Simulation summary

compound  symmetry  functional  result
Sc2TiGa  P4/mmm, tetragonal  r²SCAN+SOC  heat of formation -0.29 eV per atom
Hg4S2SeTe  I-42m  TPSSh  computed band gap Eg 0.00 eV